At the rev-vdW-DF2//r2SCAN+rVV10 level, the reaction O-WF5* + H2 → O-WHF4* + HF (co-reactant's ligand exchange; following O-H* + WF6 → O-WF5* + HF; the grafted W is bonded to one O of the surface) on OH-terminated α-cristobalite SiO2(101), 4.9 single SiOH/nm² (1.63 nm² surface cell) (remark: not checked against measurements) shows an E_ads of the unreacted molecule (negative = bound) of -0.07 eV, a reaction energy ΔE, separated reactants → separated products of 1.58 eV, a reaction energy from separated reactants to adsorbed products, before desorption of 1.08 eV and a product desorption energy of 0.51 eV.